BaLuO<sub>2</sub>Cl in #99 was studied in PET-MAD-S 1.6+D3(BJ) (machine-learned potential), where its B<sub>0</sub> equals 53 GPa.